With GGA-PBE, we obtain for silica [C2/c] a shortest distance between silicon and a neighbouring atom of 1.615 angstrom.